HSE06 on r2SCAN geometries run on amorphous InGaO_x (In/Ga = 2/1), In atom (bonded to 6 O at 2.09 to 2.39 Å), melt-quench model no. 7, without defects (remark: such values missed their lab check, which had only other elements; a learned potential made the glass) finished: quadrupole coupling C_Q of ¹¹⁵In = 98 MHz
HSE06 on r2SCAN geometries run on amorphous In-Ga-Zn oxide (In:Ga:Zn = 2:1:3), In atom (bonded to 6 O; 3.64 Å from the defect) at interstitial H (charge +1; as a hydroxyl; nearest metals In at 2.6 Å, Ga at 2.6 Å, In at 2.7 Å, In at 3.1 Å and In at 3.2 Å) (remark: such values missed their lab check, which had only other elements; a learned potential made the glass; includes a lasting rearrangement of the glass) finished: quadrupole coupling C_Q of ¹¹⁵In = 230 MHz
r²SCAN run on amorphous In-Ga-Zn oxide (In:Ga:Zn = 1:1:4), In atom (with a share of the trapped electrons; neighbours O at 2.16, 2.20, 2.29, 2.40 and 2.55 Å; nearest metal Zn at 2.65 Å; 5.23 Å from the defect) at interstitial H (charge -1; as a hydroxyl; nearest metals Ga at 2.4 Å, Ga at 2.6 Å, Ga at 2.6 Å, Zn at 2.7 Å and Zn at 2.8 Å) (remark: such values missed their lab check, which had only other elements; a learned potential made the glass; it may ionize in a larger cell; metals trap two of the electrons, and in HSE06 such forms are almost never as stable as charge +1; includes a lasting rearrangement of the glass) finished: quadrupole coupling C_Q of ¹¹⁵In = -246 MHz, field-gradient asymmetry η = 0.60
HSE06 on r2SCAN geometries run on amorphous In-Zn oxide (In:Zn = 5:1), In atom (bonded to 5 O; 3.60 Å from the defect) at an O vacancy (charge +2; the missing O was bonded to 4 In; nearest metals In at 1.8 Å, In at 2.4 Å, In at 2.9 Å, In at 3.0 Å and Zn at 3.2 Å) (remark: such values missed their lab check, which had only other elements; a learned potential made the glass) finished: quadrupole coupling C_Q of ¹¹⁵In = -121 MHz
LAK on r2SCAN geometries run on amorphous InZnO_x (In/Zn = 1/1), In atom (with a share of the trapped electrons; neighbours O at 2.11, 2.22, 2.27 and 2.34 Å; nearest metal Zn at 2.57 Å; 1.97 Å from the defect) at an O vacancy with one H 2.0 Å away (charge -1; as H on metal; the missing O was bonded to 3 In and 1 Zn; the metals nearest to the vacant site are Zn at 1.5 Å, In at 2.0 Å, In at 2.3 Å, In at 2.8 Å and In at 3.0 Å) (remark: such values missed their lab check, which had only other elements; a learned potential made the glass; it may ionize in a larger cell; metals trap two of the electrons, and in HSE06 such forms are almost never as stable as charge +1) finished: quadrupole coupling C_Q of ¹¹⁵In = -416 MHz, field-gradient asymmetry η = 0.60
HSE06 on r2SCAN geometries run on amorphous In2O3, In atom (bonded to 6 O at 2.13 to 2.28 Å), melt-quench model no. 6, without defects (remark: such values missed their lab check, which had only other elements; a learned potential made the glass) finished: quadrupole coupling C_Q of ¹¹⁵In = 139 MHz
HSE06 on r2SCAN geometries run on amorphous InZnO_x (In/Zn = 1/5), In atom (bonded to 6 O; 3.59 Å from the defect) at an O vacancy (charge 0; the missing O was bonded to 4 Zn; nearest metals Zn at 1.7 Å, Zn at 1.7 Å, Zn at 1.8 Å, Zn at 2.4 Å and Zn at 3.2 Å) (remark: such values missed their lab check, which had only other elements; a learned potential made the glass; the sign means little, as η is near 1) finished: quadrupole coupling C_Q of ¹¹⁵In = 202 MHz
HSE06 on r2SCAN geometries run on amorphous InGaZnO_x (In/Ga/Zn molar ratio 2/1/2), In atom (bonded to 5 O; 2.86 Å from the defect) at interstitial H (charge -1; as a hydroxyl; nearest metals Zn at 2.4 Å, In at 2.5 Å, Zn at 2.7 Å, In at 2.9 Å and In at 3.0 Å) (remark: such values missed their lab check, which had only other elements; a learned potential made the glass; it may ionize in a larger cell; metals trap two of the electrons, and in HSE06 such forms are almost never as stable as charge +1) finished: quadrupole coupling C_Q of ¹¹⁵In = 138 MHz
HSE06 on r2SCAN geometries run on amorphous InZnO_x (In/Zn = 1/2), In atom (bonded to 6 O; 3.71 Å from the defect) at an O vacancy with two H 4.1 and 4.2 Å away (charge 0; as two H on metals; the missing O was bonded to 4 In; the metals nearest to the vacant site are In at 2.3 Å, In at 2.6 Å, In at 2.6 Å, In at 2.8 Å and Zn at 3.0 Å) (remark: such values missed their lab check, which had only other elements; a learned potential made the glass) finished: quadrupole coupling C_Q of ¹¹⁵In = 103 MHz
r²SCAN run on amorphous InGaO_x (In/Ga = 3/1), In atom (bonded to 5 O; to 6 O without the defect; 3.60 Å from the defect) at interstitial H (charge -1; as a hydroxyl; nearest metals In at 2.5 Å, In at 2.5 Å, In at 2.8 Å, In at 3.0 Å and In at 3.3 Å) (remark: such values missed their lab check, which had only other elements; a learned potential made the glass; it may ionize in a larger cell; metals trap two of the electrons, and in HSE06 such forms are almost never as stable as charge +1; includes a lasting rearrangement of the glass; the sign means little, as η is near 1) finished: quadrupole coupling C_Q of ¹¹⁵In = 139 MHz, field-gradient asymmetry η = 0.94
LAK on r2SCAN geometries run on amorphous InGaZnO_x (In/Ga/Zn molar ratio 2/3/1), In atom (bonded to 6 O; to 5 O without the defect; 3.79 Å from the defect) at interstitial H (charge -1; as H on metal; nearest metals In at 1.7 Å, In at 3.0 Å, Ga at 3.1 Å, Ga at 3.3 Å and Ga at 3.6 Å) (remark: such values missed their lab check, which had only other elements; a learned potential made the glass; usually not the lowest form at this charge) finished: quadrupole coupling C_Q of ¹¹⁵In = -314 MHz
r²SCAN run on amorphous InGaZnO4 (cooled at 3 K/ps), In atom (bonded to 5 O and 1 H; to 6 O without the defect; 1.94 Å from the defect) at an O vacancy holding one H (charge +1; as H on metal; the missing O was bonded to 2 In and 2 Zn; nearest metals Zn at 1.9 Å, In at 2.0 Å, Zn at 2.3 Å, In at 2.4 Å and Ga at 3.4 Å) (remark: such values missed their lab check, which had only other elements; a learned potential made the glass) finished: quadrupole coupling C_Q of ¹¹⁵In = 185 MHz, field-gradient asymmetry η = 0.19